Calculated properties

[r2SCAN] tetragonal ThOs2Ge2 in I4/mmm: orbital-resolved DOS at EF for Th 6d (eV⁻¹ per Th atom) = 0.52, orbital-resolved DOS at EF for Th 5f (eV⁻¹ per Th atom) = 0.28, orbital-resolved DOS at EF for Os 5d (eV⁻¹ per Os atom) = 0.53, orbital-resolved DOS at EF for Ge 4s (eV⁻¹ per Ge atom) = 0.025, orbital-resolved DOS at EF for Ge 4p (eV⁻¹ per Ge atom) = 0.15
[HSE06] monoclinic La3SnTe2 in C2/c: theoretical band gap with SOC = 0.00 eV
[r2SCAN] Ti2Ta3Mo4 in P-3m1: absorption cross section per unit volume of a small sphere in water from 400 to 700 nm = 12 μm²/μm³, absorption cross section per unit volume of a small sphere in water from 700 to 1350 nm = 4.6 μm²/μm³
[HSE06] orthorhombic RbK2AlSb2 in Ibam: theoretical direct gap Eg^dir = 1.33 eV, theoretical band gap with SOC = 1.31 eV, theoretical minimum direct band gap with spin-orbit coupling = 1.33 eV
[r²SCAN+rVV10 shifted to the HSE06 gap] monoclinic C10H8CoN2S2 in C2/c: refractive index at 589 nm at 18° to the c axis = 1.78, b-axis refractive index at 589 nm = 2.04, n (λ = 589 nm, E at 27° to a) = 2.09
[r2SCAN] Nb2Mn4Ga3C3 in C2/c: atomic volume = 12.4 Å³/atom
[r2SCAN] rhombohedral RhPd2Pt2 in R-3m: Js = 0.41 T, spin polarization at the Fermi level = -2 %
[r2SCAN] hexagonal CaRh3GaSn in P-6m2: per-atom electron population of the occupied Rh(4d) states = 8.5, Rh 4d-band center vs. EF (occupied states) = -2.12 eV, per-atom electron population of the occupied Ga(4s) states = 1.2, Ga 4s-band center vs. EF (occupied states) = -6.81 eV, per-atom electron population of the occupied Ga(4p) states = 2.2, Ga 4p-band center vs. EF (occupied states) = -3.15 eV